Simulation summary

DFT-PBEsol predicts that a two-dimensional (2D) nanosheet of HgGeCl6 has an ionization energy of 7.44 eV.

DFT (LDA) predicts that a sheet of InB2N3 (+3% uniaxial strain in its plane, at right angles to a shortest lattice vector, other dimensions held) has an ionization energy of 5.55 eV.

DFT-HSE06 predicts that a two-dimensional (2D) nanosheet of TiSeTe (remark: doubtful) has an ionization energy of 5.75 eV.

PW91 gives a two-dimensional (2D) nanosheet of TiSn2S6 an ionization energy of 6.35 eV.

DFT-PBEsol gives a two-dimensional (2D) nanosheet of Bi2Te3 (biaxial strain ε_∥ = +2%) an ionization energy of 5.50 eV.

DFT-HSE06 predicts that a two-dimensional (2D) nanosheet of GeBi2STe3 (remark: doubtful) has an ionization energy of 5.52 eV.

DFT-PBE gives a sheet of InS an ionization energy of 6.34 eV.

PW91 gives a two-dimensional (2D) nanosheet of HfSSe an ionization energy of 5.71 eV.

DFT-r2SCAN gives a two-dimensional (2D) nanosheet of ordered MoSe0.5Te1.5 (uniaxial strain of -0.5% in the sheet plane, transverse to the shortest primitive vector) (remark: doubtful) an ionization energy of 4.91 eV.

rev-vdW-DF2 gives a sheet of SnS2 an ionization energy of 6.92 eV.

HSE06@PBE predicts that a two-dimensional (2D) nanosheet of MoSSe (remark: doubtful) has an ionization energy of 6.16 eV.

DFT-PBEsol gives a two-dimensional (2D) nanosheet of MoW3Se6Te2 (uniaxial strain of -1% in the sheet plane, transverse to the shortest primitive vector) (remark: doubtful) an ionization energy of 4.81 eV.